We ran vdW-DF-cx on Li₂YLuSeS₃ [Pm, No. 6] and found that its volume is 20.1 Å³/atom.
When Sc₂ZrIn [P4/mmm, No. 123] (+1% equibiaxial strain in (001)) is calculated with PET-OMAD-S (machine-learned potential) (remark: doubtful: it relaxed to a cell whose proportions differ from the given one's by over 8%), the volume is 22.4 Å³/atom.
When Rb₂SeO₂F₄ [I4/m, No. 87] (keeping the Rb₂TeO₂F₄ lattice) is calculated with hybrid DFT (HSE06), the computed smallest direct gap is 5.350 eV.
When PdGe [R3̄m, No. 166] is calculated with optB88-vdW (remark: doubtful: it includes the strain energy of another functional's geometry), the energy of formation is -0.18 eV/atom.